{"compound": "calcium yttrium iridium oxide (CaY2IrO6)", "space_group": "P21/c", "method": "r2SCAN meta-GGA", "hole mass (at 15° from the normal to the ab plane) [m_e]": 2.9, "hole mass (at 15° from a) [m_e]": 3.7, "hole mass (along b) [m_e]": 4.4}
{"compound": "CeOI", "space_group": "P4/nmm", "method": "r2SCAN+rVV10", "hole mass (in the ab plane) [m_e]": 11}
{"compound": "RbCuInF6", "space_group": "Imma", "method": "r2SCAN meta-GGA", "hole mass (along c) [m_e]": 12, "hole mass (along b) [m_e]": 15, "hole mass (along a) [m_e]": 49}
{"compound": "potassium silver lanthanum chloride (KAgLaCl5)", "space_group": "C2/c", "method": "r2SCAN+rVV10", "hole mass (at 7° from the normal to the bc plane) [m_e]": 8.3, "hole mass (along b) [m_e]": 12, "hole mass (at 7° from c) [m_e]": 25}
{"compound": "Tb2GeBr2", "space_group": "P-3m1", "method": "r2SCAN+rVV10", "hole mass (in the ab plane) [m_e]": 0.73, "hole mass (along c) [m_e]": 15}
{"compound": "Li2V3SbO8", "space_group": "R-3m", "method": "r2SCAN+U", "hole mass (in the ab plane) [m_e]": 14}
{"compound": "NaLi2SbBr6", "space_group": "R3", "method": "r2SCAN+rVV10", "hole mass (in the ab plane) [m_e]": 2.2, "hole mass (along c) [m_e]": 6.4}
{"compound": "barium tin phosphide (Ba3Sn4P6)", "space_group": "P21/m", "method": "r2SCAN+rVV10", "hole mass (along b) [m_e]": 0.37, "hole mass (at 2° from [10−1]) [m_e]": 2.1, "hole mass (at 21° from [101]) [m_e]": 2.6}
{"compound": "RbSeH", "space_group": "P21/m", "method": "r2SCAN+rVV10", "hole mass (at 19° from [101]) [m_e]": 1.6, "hole mass (at 5° from [10−1]) [m_e]": 1.6, "hole mass (along b) [m_e]": 1.8}
{"compound": "sodium gadolinium oxide (NaGdO2)", "space_group": "I41/amd", "method": "r2SCAN meta-GGA", "hole mass (in the ab plane) [m_e]": 0.96}
{"compound": "C6H10N6O4", "space_group": "P-1", "method": "r2SCAN+rVV10", "hole mass (at 4° from [110]) [m_e]": 2.5, "hole mass (at 16° from [1−10]) [m_e]": 4.4}
{"compound": "barium palladium fluoride (BaPdF6)", "space_group": "R-3m", "method": "r2SCAN meta-GGA", "hole mass (in the ab plane) [m_e]": 4.9, "hole mass (along c) [m_e]": 13}
{"compound": "Y3SbO7", "space_group": "Cmcm", "method": "r2SCAN meta-GGA", "hole mass (along a) [m_e]": 0.81, "hole mass (along c) [m_e]": 3.0, "hole mass (along b) [m_e]": 3.1}
{"compound": "Sb4(P2Se6)3", "space_group": "P21/c", "method": "r2SCAN+rVV10", "hole mass (along b) [m_e]": 1.4, "hole mass (at 31° from the normal to the bc plane) [m_e]": 2.1, "hole mass (at 12° from [10−1]) [m_e]": 4.0}
{"compound": "Ba3Bi4", "space_group": "Fdd2", "method": "r2SCAN+rVV10", "hole mass (along a) [m_e]": 0.60, "hole mass (along c) [m_e]": 1.2, "hole mass (along b) [m_e]": 6.3}
{"compound": "C3H16F7N", "space_group": "P63", "method": "r2SCAN+rVV10", "hole mass (along c) [m_e]": 3.2}
{"compound": "Au(SeO3)Cl", "space_group": "P-1", "method": "r2SCAN+rVV10", "hole mass (at 6° from the normal to the bc plane) [m_e]": 2.0, "hole mass (at 6° from b) [m_e]": 9.1, "hole mass (at 2° from the normal to the ab plane) [m_e]": 15}
{"compound": "lanthanum nickel iron sulfide (La3NiFeS7)", "space_group": "P63", "method": "r2SCAN meta-GGA", "hole mass (in the ab plane) [m_e]": 3.9, "hole mass (along c) [m_e]": 1.6}
{"compound": "Li3Ni2OsO6", "space_group": "C2/m", "method": "r2SCAN+U", "hole mass (at 3° from a) [m_e]": 3.8, "hole mass (along b) [m_e]": 9.8, "hole mass (at 3° from the normal to the ab plane) [m_e]": 15}
{"compound": "MgCl2·H2O", "space_group": "Pnma", "method": "r2SCAN+rVV10", "hole mass (along b) [m_e]": 1.6, "hole mass (along a) [m_e]": 9.9, "hole mass (along c) [m_e]": 13}
{"compound": "Sm(NO3)3·6H2O", "space_group": "P-1", "method": "r2SCAN+rVV10", "hole mass (at 3° from b) [m_e]": 15}
{"compound": "Sr2LaGa11O20", "space_group": "Cm", "method": "r2SCAN meta-GGA", "hole mass (along b) [m_e]": 2.2, "hole mass (at 26° from the normal to the ab plane) [m_e]": 12, "hole mass (at 10° from [10−1]) [m_e]": 46}
{"compound": "C14H12N4", "space_group": "P-1", "method": "r2SCAN+rVV10", "hole mass (along a) [m_e]": 2.6}
{"compound": "NaRaY(BO3)2", "space_group": "R-3", "method": "r2SCAN meta-GGA", "hole mass (in the ab plane) [m_e]": 1.4}
{"compound": "calcium lead tin chloride (CaPb2SnCl8)", "space_group": "P2/m", "method": "r2SCAN+rVV10", "hole mass (along b) [m_e]": 0.82, "hole mass (at 9° from [101]) [m_e]": 1.1, "hole mass (at 10° from [10−1]) [m_e]": 3.5}
{"compound": "Y6ZnSi2S14", "space_group": "P3", "method": "r2SCAN meta-GGA", "hole mass (in the ab plane) [m_e]": 3.7, "hole mass (along c) [m_e]": 6.2}
{"compound": "potassium gallium chloride (K4GaCl5)", "space_group": "I4/m", "method": "r2SCAN+rVV10", "hole mass (in the ab plane) [m_e]": 24, "hole mass (along c) [m_e]": 0.40}
{"compound": "NiH3IO6·6H2O", "space_group": "Pc", "method": "r2SCAN+rVV10", "hole mass (along a) [m_e]": 17}
{"compound": "Zn2TiON2", "space_group": "Cmc21", "method": "r2SCAN meta-GGA", "hole mass (along a) [m_e]": 0.97, "hole mass (along c) [m_e]": 1.6, "hole mass (along b) [m_e]": 7.0}
{"compound": "Rb2UOS3", "space_group": "Immm", "method": "r2SCAN+rVV10", "hole mass (along b) [m_e]": 0.47, "hole mass (along a) [m_e]": 11, "hole mass (along c) [m_e]": 36}
{"compound": "Ra2NpS6", "space_group": "P42/nmc", "method": "r2SCAN+rVV10", "hole mass (in the ab plane) [m_e]": 2.1, "hole mass (along c) [m_e]": 4.5}
{"compound": "RbNiAsCl6", "space_group": "P312", "method": "r2SCAN+U+rVV10", "hole mass (in the ab plane) [m_e]": 13, "hole mass (along c) [m_e]": 14}